DFT results

r2SCAN+rVV10 predicts that S₃TlV in P6₃mc, no. 186 has a density of 5.31 g/cm³, an energy above competing phases of 101 meV/atom and a cohesive energy of 4.02 eV/atom. r2SCAN gives AgTl₃ in Pm3̄m, no. 221 a density of 11.30 g/cm³, a cohesive energy of 2.14 eV/atom and a states at Fermi level of 0.534 per eV per atom. r2SCAN gives Cs2HgF4 in I4/mmm a density of 5.75 g/cm³, an energy above competing phases of -8 meV/atom and a cohesive energy of 3.17 eV/atom. r2SCAN predicts that HT-TiPtGe in Pnma has a volume of 16 Å³/atom. r2SCAN+rVV10 predicts that Cl₂Co₄Cs₃Se₄ in I4/mmm, no. 139 has a formation energy of -1.0 eV/atom. r2SCAN+rVV10 predicts that LuMoN3 in R3c has a magnetic moment of 0.0 μB/atom. r2SCAN predicts that YAlF6 in R-3 has a shear modulus of 26 GPa and a Young's modulus of 43 GPa. r2SCAN gives AlCO₂Ti₄ in P6₃/mmc, no. 194 a magnetic moment of 0.0 μB/atom. PBE predicts that Nb5AlSn2 in I4/mcm has a formation energy of -0.2 eV/atom. r2SCAN predicts that HgRh in Pm3̄m, no. 221 has a formation energy of 0.1 eV/atom. r2SCAN predicts that O₄SeTeTh₃ in I4mm, no. 107 has a formation energy of -3.4 eV/atom. r2SCAN predicts that BBe₂FO₃ in R3̄c, no. 167 has a density of 2.24 g/cm³, an energy above competing phases of -54 meV/atom and a cohesive energy of 6.32 eV/atom.